Simulation summary

According to BEEF-vdW on rev-vdW-DF2 geometries, an ordered monolayer of the alcohol C10H5F17O (R-OH → RO* + H*, R = 1H,1H,2H,2H-perfluorodecyl, H* on a surface anion) on bare tetragonal SrTiO3(001), TiO2-ended (molecules packed at 2.2 per nm², 2 to a cell) (remark: this kind of calculation missed its lab check; such changes were mostly too negative) has a change in work function after coating, taken as the vacuum-level step with band bending neglected of 0.12 eV.
At the rev-vdW-DF2 level, an ordered monolayer of the alkyne C12H5F17 (R-C≡CH → RCC* + ½ H2, R = 1H,1H,2H,2H-perfluorodecyl) on bare (111)-oriented silver surface (molecules packed at 3.47 per nm², 1 to a cell) (remark: this kind of calculation missed its lab check; such changes were mostly too negative) shows an overlayer-induced change in work function ΔW of 0.41 eV.
According to BEEF-vdW on rev-vdW-DF2 geometries, an ordered monolayer of the thiol C6H6S (R-SH → RS* + ½ H2, R = phenyl) on bare θ-TaN(0001), ending in Ta (4.48 molecules per nm², 2 per cell) (remark: this kind of calculation missed its lab check; such changes were mostly too negative; a ring has leant over, and binds through its carbons) has an overlayer-induced change in work function ΔW of -2.07 eV.
At the optB88-vdW on rev-vdW-DF2 geometries level, an ordered monolayer of the carboxylic acid C13H26O2 (R-COOH → RCOO* + ½ H2, R = dodecyl) on bare (10$\bar{1}$0)-oriented ruthenium surface (molecules packed at 3.49 per nm², 2 to a cell) (remark: this kind of calculation missed its lab check; such changes were mostly too negative; noisy by about 0.05 eV) shows an overlayer-induced change in work function ΔW of -1.19 eV.
At the BEEF-vdW on rev-vdW-DF2 geometries level, an ordered monolayer of the aminosilane C12H29NSi (O-H* + R-SiMe2(NMe2) → O-SiMe2R* + HNMe2, R = octyl) on hydroxylated wurtzite ZnO(0001), with 5.6 bridging OH per nm² (2.22 molecules per nm², 2 per cell) (remark: this kind of calculation missed its lab check; the polar slab has an unscreened field; such changes were mostly too negative) shows a change in work function after coating, taken as the vacuum-level step with band bending neglected of 0.68 eV.
At the BEEF-vdW on rev-vdW-DF2 geometries level, an ordered monolayer of the phosphonic acid C18H39O3P (R-PO(OH)2 → RPO3H* + ½ H2, R = octadecyl) on bare (111)-oriented iridium surface (molecules packed at 5.24 per nm², 1 to a cell) (remark: this kind of calculation missed its lab check; such changes were mostly too negative) shows an overlayer-induced change in work function ΔW of -2.54 eV.